Simulation summary

| Compound | Case | Functional | Result |
|---|---|---|---|
| pre-reaction complex of the gas-phase protolysis ScBr3 + CH3CH2OH → Sc(CH3CH2O)Br2 + HBr | multiplicity = 1 | ωB97X-D3(BJ) | H-Br distance (bond that the reaction forms) 3.06 Å; H-Br Mayer bond order (bond that the reaction forms) 0.00 |
| transition state for the gas-phase protolysis reaction W(OH)Br4 + H2O → W(OH)2Br3 + HBr | S = 1/2 pathway | ωB97X-D3(BJ) | H-Br distance (forming bond) 1.54 Å; H-Br Mayer bond order (forming bond) 0.71 |